First-principles data

Task: estimate the r2SCAN+U result for Ba2 Bi2 Cu1 F14 Zn1 [C2/c].
Answer: volume 15.2 Å³ per atom